Computed values

HfWTi2Si4 in Pm / PET-OMat-S (machine-learned potential) / lowest optical phonon frequency at Γ (imaginary shown as negative) 115.6 1/cm